Computed values

compound	space group	system	theory	remark	result
V2Ir3Zn	P4/mmm	point defect Zn_V×, 24-atom cell	HISS	-	electronic density of states near the Fermi level (within about 0.4 eV) 0.458 states/eV per atom
NaPd3Ge2	Imma	-	vdW-DF3-opt2	-	electronic density of states near the Fermi level (within about 0.4 eV) 0.268 states/eV per atom
TaGa2Al	I4/mmm	(100) surface, 11.4 Å film	HSE03	-	calculated band-gap energy 0.00 eV
wolframite NiWO4	-	point defect Li_Ni, 1 in 4	DFT (r2SCAN)	not the ground state	largest atomic spin magnetic moment 1.508 μ_B
In5GaP2As4	P3m1	point defect As_P× (next to 4 In), 36-atom cell	DFT (r2SCAN)	-	average displacement of first-nearest-neighbor atoms away from the defect site 0.060 Å; maximum host-atom displacement 0.062 Å
NbTe4	P4/mcc	(1 0 0) surface plane, 6.5 Å film	DFT (r2SCAN)	-	E_surf 0.13 J m-2
Sc3Si5	P31m	point defect V_Si× (3-fold site), 24-atom cell, Sc-rich	vdW-DF-C09	doubtful: it includes the strain energy of another functional's geometry	ΔEf 0.00 eV
LiBa2ReN4	P2_1/m	point defect Rb_Ba (4-fold site), 1 in 8	DFT (r2SCAN)	-	cell spin magnetic moment 1 μ_B; largest atomic spin magnetic moment 0.159 μ_B
ZrPd2In	P4/mmm	(1 1 0) surface plane, 9.6 Å film	DFT-LDA	-	E_vac − EF 4.33 eV
MoNi2Si3	Pmc2_1	-	LAK	doubtful: it includes the strain energy of another functional's geometry	ΔHf -0.32 eV atom⁻¹
CrS2	R3m	2D sheet, 2 layers	HISS	-	calculated band-gap energy 1.09 eV
PuOCl	P4/nmm	(1 0 0) surface plane, 9.8 Å film	DFT (r2SCAN)	doubtful	E_vac − EF 2.95 eV